| Formula | Symmetry | Theory | Result |
|---|---|---|---|
| Mg2BaO3 | Immm | r2SCAN meta-GGA | band gap pressure coefficient -0.7 meV/GPa; calculated slope of E_g versus the natural logarithm of volume 0.08 eV; calculated slope of the minimum direct gap vs. ln(V/V_0) -3.48 eV; inverse volume compressibility 116 GPa |
| C6H6N4O3Pb | P21/c | HSE06 hybrid DFT | calculated minimum direct band gap 3.15 eV; calculated E_gap with SO coupling 3.08 eV; calculated lowest direct bandgap including spin-orbit interaction 3.10 eV |